Within rev-vdW-DF2//r2SCAN+rVV10, the etch step (*Si)3Si• + SF4(g) → (*Si)3SiF + SF3(g) (the dangling bond taking F from SF4) on Si(111), with one H on each top Si atom (1.15 nm² cell) (remark: not checked against measurements) is found to have a reactant adsorption energy (negative if bound) of -0.55 eV and an E(adsorbed products) − E(separated reactants) of -1.96 eV.
The etch step (*N)2(*NH)Si(OH) + H2O(g) → (*N)(*NH)Si(OH)2 + *NH (H2O breaking the Si-N back bond (to *N)) on β-Si3N4(0001) with 6.0 OH and 6.0 NH per nm² (1.50 nm² cell) was studied in rev-vdW-DF2//r2SCAN+rVV10 (remark: not checked against measurements; the surface is metastable, as it has a lower form), where its reactant adsorption energy (negative if bound) equals -0.58 eV, its ΔE (separated reactants → product) equals 0.65 eV and its reaction energy ΔE at the best site identified (product minus isolated reactants) equals 0.07 eV.